Simulation summary

- Ga$_{3}$N$_{2}$As [P3m1, No. 156], Cd substituting for Ga (Cd$_\text{Ga}$) (site 3 of 6), 1 in 18: SOGGA N(E) within ~0.4 eV of E$_{F}$ 0.076 states/eV per atom
- Nb$_{5}$W$_{2}$ [I4/mmm, No. 139], (100) facet, 4.8 Å film: r²SCAN E$_{surf}$ 2.89 J/m^2
- SnGe2 [I41/amd], In substituting for Sn, 1 in 10: r²SCAN N(E) within ~0.4 eV of E$_{F}$ 0.153 states/eV per atom
- Sr$_{3}$SiO$_{5}$ (tristrontium silicate) [P4/ncc, No. 130], Ca substituting for Sr (Ca$_\text{Sr}$) (6-fold site), 1 in 12: r²SCAN substitutional energy -0.18 eV
- Cu2SnS3 [Imm2], (010) surface, 11.4 Å film: r2SCAN+SOC electron affinity (EA) 4.69 eV
- Y$_{2}$GeCl$_{2}$ [R-3m, No. 166], two-dimensional structure, 2 layers: vdW-DF2 valence band maximum below the vacuum level 4.78 eV
- Sr$_{2}$PdCuAs$_{2}$ [P-6m2, No. 187], (11-20) facet, 6.3 Å film: r2SCAN+rVV10 E$_{surf}$ 1.20 J/m^2
- Ag2Sn3GeTe6 [P-1], neutral O interstitial, 36-atom cell, from the pure elements: HSE (remark: doubtful: it includes the strain energy of another functional's geometry) defect formation enthalpy ΔH$_{f}$ -0.49 eV